{"compound": "single Pb atom on suspended single-layer 1T-PtSe2 with one V_Se in the top face", "system": "where it lands from above", "method": "r2SCAN+rVV10", "Bader charge of Pb [e]": 0.78, "Hirshfeld spin population of Pb, N↑ − N↓ [μB]": 0.14, "total spin magnetic moment [μB]": 2, "shortest lead–platinum distance [Å]": 2.83}